AlPS3Se in P1 (ε_biax = +1.6% in the (001) plane) was studied in DFT-HSE06, where its theoretical smallest direct gap equals 3.213 eV.

Within DFT-HSE06, RbK2TlBr4 in P2/m (+1.2% biaxial strain in the (001) plane) is found to have a theoretical smallest direct gap of 4.715 eV.